DFT results

F-43m phase of ZnSe with Cu-for-Zn substitution at 6.25% of the Zn positions (doping level 1.4×10²¹ cm⁻³), periodic array of neutral dopants, at the undoped r2SCAN lattice, no spin-orbit coupling
functional: DFT-r2SCAN
remark: not checked against measurements; the band is ill-defined at some k-points
E_V − E_F: 0.150 eV
Fermi level position below the conduction band minimum: 1.789 eV

Si3Ge (P-4m2) with Tl on 12.5% of the Ge sites (1.5×10²¹ cm⁻³), ordered alloy, periodic array of neutral dopants, at the undoped r2SCAN lattice, no spin-orbit coupling
functional: HSE06 on r2SCAN geometries
remark: not checked against measurements
rigid-band E_V − E_F of the undoped host at the same hole density: 0.423 eV
rigid-band density of states at the Fermi level of the undoped host at the same hole concentration: 5.9e+21 per eV per cm³

F-43m phase of BP with Be-for-B substitution at 6.25% of the B positions (doping level 2.7×10²¹ cm⁻³), periodic array of neutral dopants, at the undoped r2SCAN lattice, no spin-orbit coupling
functional: TASK on r2SCAN geometries
remark: not checked against measurements
E_VBM − E_F of the pure host at equal hole concentration with a homogeneous compensating background charge: 0.622 eV

F-43m phase of AlP with C-for-P substitution at 6.25% of the P positions (doping level 1.5×10²¹ cm⁻³), periodic array of neutral dopants, at the undoped r2SCAN lattice, no spin-orbit coupling
functional: LAK on r2SCAN geometries
remark: not checked against measurements
E_V − E_F: 0.195 eV
Fermi level position below the conduction band minimum: 2.569 eV

zinc-doped GaSb (F-43m) with a dopant concentration of 5.5×10²⁰ atoms/cm³ (3.12% of the gallium replaced), periodic array of neutral dopants, at the undoped r2SCAN+rVV10 lattice, no spin-orbit coupling
functional: LAK on r2SCAN geometries
remark: not checked against measurements
E_V − E_F: 0.250 eV
Fermi level position below the conduction band minimum: 1.002 eV

GaSb (F-43m) with C on 3.12% of the Sb sites (5.5×10²⁰ cm⁻³), periodic array of neutral dopants, at the undoped r2SCAN+rVV10 lattice, no spin-orbit coupling
functional: DFT-r2SCAN
remark: not checked against measurements
rigid-band E_V − E_F of the undoped host at the same hole density: 0.254 eV
rigid-band density of states at the Fermi level of the undoped host at the same hole concentration: 3.4e+21 per eV per cm³

GaSb (F-43m) with Ca on 3.12% of the Ga sites (5.5×10²⁰ cm⁻³), periodic array of neutral dopants, at the undoped r2SCAN+rVV10 lattice, site symmetry 3m, no spin-orbit coupling
functional: LAK on r2SCAN geometries
remark: not checked against measurements; another form is close in energy, and other methods may prefer it
E_V − E_F: 0.220 eV
Fermi level position below the conduction band minimum: 0.923 eV

germanium-doped GaSb (F-43m) with a dopant concentration of 2.7×10²⁰ atoms/cm³ (1.56% of the antimony replaced), periodic array of neutral dopants, at the undoped r2SCAN+rVV10 lattice, no spin-orbit coupling
functional: DFT-r2SCAN
remark: not checked against measurements
E_VBM − E_F of the pure host at equal hole concentration with a homogeneous compensating background charge: 0.163 eV